{"formula": "gas-phase dissociative electron capture by Ru(allyl)I(CO) to RuI(CO) + the allyl anion", "xc": "CCSD(T)//ωB97X-D3(BJ)", "remark": "not checked against measurements; some of this molecule's thresholds have a large triples correction; a ground state's spin is unsure", "thermochemical threshold energy at 0 K [eV]": 3.05}
{"formula": "O vacancy near the a-Al2O3/ZnO(11-20) interface", "case": "3.8 Å into the ZnO from interface 1, at a site bonded to 4 Zn", "xc": "HSE06", "remark": "one site in one model; a metastable level; this method missed its lab check; includes rebonding", "vertical level above valence band of ZnO (charge +1 to 0) [eV]": 2.60, "relaxation energy after the vertical transition (charge +1 to 0) [eV]": 1.22, "vertical level above valence band of ZnO (charge 0 to +1) [eV]": 0.16, "relaxation energy after the vertical transition (charge 0 to +1) [eV]": 1.22, "mass-weighted displacement ΔQ between the charge states (+1/0) [amu^½ Å]": 6.0}